First-principles data

* amorphous indium gallium zinc oxide with an atomic ratio of In:Ga:Zn = 5:1:3, Zn atom (bonded to 4 O; 3.13 Å from the defect) at interstitial H (charge -1; as a hydroxyl; nearest metals Zn at 2.4 Å, Zn at 2.5 Å, In at 2.7 Å, In at 3.0 Å and Zn at 3.1 Å): DFT-r2SCAN (remark: such values missed their lab check; a learned potential made the glass; it may ionize in a larger cell; metals trap two of the electrons, and in HSE06 such forms are almost never as stable as charge +1) nuclear quadrupole coupling constant C_Q of ⁶⁷Zn 19.8 MHz, asymmetry parameter η of the electric field gradient tensor 0.67
* the gas-phase ligand exchange TiF4 + Ga(CH3)3 → Ti(CH3)F3 + Ga(CH3)2F: ωB97M-V//ωB97X-D3(BJ) (remark: not checked against measurements; DFT didn't confirm the whole path) relative enthalpy ΔH of the singlet TS in step 1 of 2 at 298 K (separated reactants as zero) -0.4 kJ/mol